DFT-PBEsol predicts that the (11-20) surface of InAlCTe (space group R3m) (5.4 Å film) has a D(E) averaged from about 0.2 eV below to about 0.2 eV above E_F of 0.613 states/eV per atom.
WC gives Pd-site Ag (Ag_{Pd}) in cubic Laves phase SrPd₂ (space group Fd3̄m) (1/16 substitution) a substitution energy of 0.56 eV.
PBE+D3(BJ) gives the (110) tetragonal AgGaS₂ surface (6.0 Å slab) a conduction band minimum below the vacuum level of 3.76 eV.
DFT-PBE gives the (11-20) surface of LuY2Ni3Sb3 (space group P3m1) (6.7 Å film) a specific surface energy of 1.26 J/m^2.
DFT-PBE predicts that GaAl₂P₃ (space group P3m1) has a calculated VBM–CBM gap of 1.57 eV.
DFT-PBE gives the (110) Ru₂Co₃Si₅ surface (space group P4/mmm) (4.1 Å slab) (remark: doubtful: it includes the strain energy of another functional's geometry) a specific surface energy of 1.39 J/m^2.
revPBE predicts that the (101̄1) Li₂ZrN₂ surface (space group P3̄m1) (10.0 Å slab) has a conduction band minimum below the vacuum level of 2.02 eV.
DFT-PBEsol gives Se-site P (P_{Se}) (site 4 of 7) in a sheet of ordered PtSe₁.₇₅Te₀.₂₅ (1/14 substitution) a work function Φ of 5.04 eV.